Simulation summary

compound, space group, case, functional, remark, E_f [eV]
InGaF6, P-31c, "neutral F vacancy, 48-atom cell, from the pure elements", BEEF-vdW, doubtful: it includes the strain energy of another functional's geometry, 4.92
IrB3, P-6m2, "neutral B vacancy (VB) (6-fold site), in the iridium-rich limit, using a cell of 72 atoms", DFT-HSE06, doubtful: it includes the strain energy of another functional's geometry, 0.32
Sn4S3Se2Te3, P3m1, "neutral S-on-Sn antisite (SSn) (site 1 of 4), 36-atom supercell, elemental reference states", HSE06+D3(BJ), doubtful: it includes the strain energy of another functional's geometry, 1.36
In2GaAlP4, Amm2, "neutral Ga interstitial, 32-atom cell, from the pure elements", DFT-HSE06, doubtful: it includes the strain energy of another functional's geometry, 3.86
Mg5AgSn4, P4/mmm, "neutral H interstitial (H_i), 40-atom supercell, elemental reference states", r²SCAN+SOC, doubtful: it includes the strain energy of another functional's geometry, 0.62
MgTi5Ni6, C2/m, "neutral Mg-on-Ti antisite (MgTi) (site 3 of 3), 24-atom supercell, elemental reference states", DFT-PBEsol, -, -0.08
Rb2PdF5, P4/mmm, "neutral F interstitial (F_i), 32-atom supercell, elemental reference states", DFT-PBEsol, -, -1.14
Zr2PdNiCu2Ga2, P-4m2, "neutral Ni-on-Ga antisite (NiGa), 32-atom supercell, elemental reference states", DFT-PBEsol, -, 1.14
Ba4GeTeI2, P2/m, "neutral Ba vacancy (VBa) (next to 2 Ge, 3 I and 1 Te), 32-atom supercell, elemental reference states", DFT-HSE06, doubtful: it includes the strain energy of another functional's geometry, 2.80
Ta5NbAs3P3, P3m1, "neutral As vacancy (VAs) (site 2 of 3), 36-atom supercell, elemental reference states", DFT-HSE06, doubtful: it includes the strain energy of another functional's geometry, 4.31
Cs4RbCuSb2, R-3m, "neutral Sb vacancy (VSb), 32-atom supercell, elemental reference states", r²SCAN+D3(BJ), -, 3.74
monoclinic WP2, -, "neutral P interstitial (P_i), in the tungsten-rich limit, using a cell of 36 atoms", DFT-r2SCAN, -, 5.14
EuBrI, Pnma, "neutral Br vacancy (VBr), 24-atom supercell, elemental reference states", SevenNet-l3i5 (machine-learned potential), -, 2.22
CsPbIrH6, P3m1, "neutral Pb vacancy (VPb), 72-atom supercell, elemental reference states", DFT-HSE06, doubtful: it includes the strain energy of another functional's geometry, 2.44
TaNb2WSe8, Pmm2, "neutral Nb vacancy (VNb) (site 1 of 2), 48-atom supercell, elemental reference states", HSE06+D3(BJ), doubtful: it includes the strain energy of another functional's geometry, 4.99
ordered Sn0.375Si0.625, Pm, "neutral Si vacancy (VSi) (site 2 of 5), in the tin-rich limit, using a cell of 32 atoms", rev-vdW-DF2, doubtful: it includes the strain energy of another functional's geometry, 1.49
Zr2Ge, P31m, "neutral Ge vacancy (site 2 of 2), 27-atom cell, Ge-rich", PET-OMat-S (machine-learned potential), -, 3.42
ZrFe6P4, P-6m2, "neutral Fe vacancy (4-fold site), 33-atom cell, from the pure elements", DFT-HSE06, doubtful: it includes the strain energy of another functional's geometry, 0.34
Zr6ZnSb2, P31m, "neutral Zr vacancy (VZr) (11-fold site), 27-atom supercell, elemental reference states", PET-MAD-S 1.6 (machine-learned potential), -, 2.86
GeO2, Pna21, "neutral H interstitial (H_i), in the oxygen-rich limit, using a cell of 24 atoms", DFT-r2SCAN, -, 1.93
Zr2Ta2WC5, C2/m, "neutral C vacancy (VC) (next to 2 Ta and 4 Zr), 30-atom supercell, elemental reference states", DFT-r2SCAN, -, 0.72
Pb6SeTe5, Pmmm, "neutral Te vacancy (VTe) (site 3 of 3), 24-atom supercell, elemental reference states", DFT-r2SCAN, -, 2.28
ordered Ba0.5Sr0.5Mg2, F-43m, "neutral Sr vacancy (VSr), 24-atom supercell, elemental reference states", r²SCAN+SOC, doubtful, 1.68
Hf2Mn3Ga, R-3m, "neutral Ga-on-Hf antisite (GaHf), 24-atom supercell, elemental reference states", r²SCAN-L, doubtful: it includes the strain energy of another functional's geometry, 0.83
SrAl3Si, I4mm, "neutral Sr vacancy (VSr), 45-atom supercell, elemental reference states", DFT (LDA), doubtful: it includes the strain energy of another functional's geometry, 2.55
triclinic RhBi2, -, "neutral O interstitial (O_i), in the bismuth-rich limit, using a cell of 24 atoms", DFT-r2SCAN, -, -0.42
SrAg2Te2, I4/mmm, "neutral Ag-on-Sr antisite, 25-atom cell, from the pure elements", DFT-HSE06, doubtful: it includes the strain energy of another functional's geometry, 4.47
La2Pd5Si2, P4/mmm, "neutral Pd vacancy (12-fold site), 36-atom cell, from the pure elements", DFT-HSE06, doubtful: it includes the strain energy of another functional's geometry, 1.87
Ca2Cu4ZnGa3, P-4m2, "neutral Cu-on-Ga antisite (CuGa) (5-fold site), 30-atom supercell, elemental reference states", DFT-r2SCAN, -, 1.05
In2GaP2As, Cm, "neutral As-on-In antisite (next to 1 As and 3 P), 36-atom cell, from the pure elements", DFT (LDA), doubtful: it includes the strain energy of another functional's geometry, 1.87
Pd6CuGa, P4/mmm, "neutral C interstitial (C_i), 32-atom supercell, elemental reference states", DFT-PBEsol, -, 1.70
VIr7, Fm-3m, "neutral Ir vacancy (Vac_Ir) (next to 12 Ir), in the iridium-rich limit, using a cell of 32 atoms", MACE-MPA-0 (machine-learned potential), -, 2.33